{"formula": "CuSbSr", "sg": "P6_3/mmc", "xc": "LDA (VWN)", "density of states within about 0.4 eV of the Fermi level [states/eV per atom]": 0.247}